Ga2NP, (110) film, ~9 Å thick, indexed on the ordered crystal's axes by HSE06 -> computed minimum direct band gap 2.419 eV
BSe (Fmm2), sheet, 1 monolayer by HSE06+D3 -> computed minimum direct band gap 4.293 eV, directionally averaged hole effective mass (harmonic mean) 0.210 m0
KScSe2 (R-3m), (11-20) surface, 7.9 Å film by r²SCAN -> computed minimum direct band gap 2.163 eV
Al2As5B2In (Cm), (010)-oriented surface, 5.6 Å thin film by HSE06 -> computed minimum direct band gap 0.726 eV
cadmium sulfide (CdS) (R3m) by LDA -> computed minimum direct band gap 0.884 eV; vs experiment: CdS (P63mc): band gap = 2.4 eV (295 K)
AsCuIn2S2 (I-4m2), (100)-oriented surface, 4.1 Å thin film by HSE12 -> computed minimum direct band gap 2.099 eV
HfGeO4 (Cmmm), (010) surface, 6.6 Å film by HSE06@PBE -> computed minimum direct band gap 3.888 eV
Pt2SSe3 (P2_1/m), sheet, 2 layers thick by LDA -> computed minimum direct band gap 0.784 eV
scandium indium gallium nitride (Sc2In2GaN5) (C2/m), (110)-oriented surface, 12.1 Å thin film by HSE06 -> computed minimum direct band gap 1.589 eV
barium indium tantalum oxide (BaInTaO5), (110) film, roughly 11 angstroms thick, using the ordered phase's crystallographic axes, outermost barium atoms replaced by radium by HISS -> computed minimum direct band gap 4.973 eV
potassium palladium fluoride (K2PdF4) (C2/m), (110)-oriented surface, 15.0 Å thin film by r²SCAN -> computed minimum direct band gap 2.375 eV
CdS3TeZn3 (Cm), (010)-oriented surface, 7.9 Å thin film by PBEsol -> computed minimum direct band gap 1.974 eV
Cs2Cu2SSe (Amm2), (010)-oriented surface, 8.0 Å thin film by HSE06 -> computed minimum direct band gap 1.285 eV
Cs2NaVO4 (P21/m), (010) surface, 9.2 Å film by HSE03+SOC -> computed minimum direct band gap 4.609 eV
geikielite (MgO3Ti) (R-3) by HISS -> computed minimum direct band gap 6.205 eV; vs experiment: band gap = 3.7 eV (geikielite)
AlCNSi (P3m1), (11-20)-oriented surface, 6.2 Å thin film by HSEsol -> computed minimum direct band gap 3.406 eV
Ge5S2SeTe2 (Cm), (010) surface, 7.9 Å film by HSE06 -> computed minimum direct band gap 0.977 eV
CdCl2O2Pb2 (C2/m), sheet, 1 monolayer by rev-vdW-DF2 -> computed minimum direct band gap 3.167 eV
Ga2InP2Sb (Imm2), (010)-oriented surface, 8.2 Å thin film by HSE06 -> computed minimum direct band gap 1.047 eV
Al2InP2Sb (P3m1), (11-20)-oriented surface, 6.1 Å thin film by HSE12 -> computed minimum direct band gap 0.915 eV
PSYZn (R-3m), sheet, 2 layers thick by HISS -> computed minimum direct band gap 2.365 eV, directionally averaged hole effective mass (harmonic mean) 0.234 m0
Br2Pb3S2 (C2/m), (110)-oriented surface, 8.0 Å thin film by HSE06 -> computed minimum direct band gap 2.956 eV
yttrium tungsten nitride (YWN3) (Ama2), (100)-oriented surface, 7.5 Å thin film by HSEsol -> computed minimum direct band gap 3.406 eV
Ga2GeTe (I-42d), (110) surface, 8.4 Å film by r2SCAN+rVV10 -> computed minimum direct band gap 1.240 eV
H4N2Sr (I4_1/amd), (110)-oriented surface, 9.6 Å thin film by HSE06 -> computed minimum direct band gap 3.672 eV
Hg4Se2Te3Zn (R3m), (11-20)-oriented surface, 8.9 Å thin film by HSE06 -> computed minimum direct band gap 1.445 eV
Li2HfBr6 (P-31m) by r2SCAN+D3(BJ) -> computed minimum direct band gap 3.700 eV
AlAs3Ga3P (P3m1), (11-20)-oriented surface, 5.9 Å thin film by r2SCAN+D4 -> computed minimum direct band gap 1.212 eV
In2Ga3AsSb4 (Imm2), (010) surface, 8.8 Å film by r²SCAN -> computed minimum direct band gap 0.511 eV
AlBaFSi (P4/nmm), (100)-oriented surface, 12.6 Å thin film by HSE12+SOC -> computed minimum direct band gap 0.413 eV
Al2AsCuSe2 (I-4m2), (100)-oriented surface, 7.9 Å thin film by HSE06 -> computed minimum direct band gap 1.015 eV
cesium scandium cadmium bromide (CsScCdBr6) (P312), (11-20)-oriented surface, 3.5 Å thin film by PBEsol -> computed minimum direct band gap 3.160 eV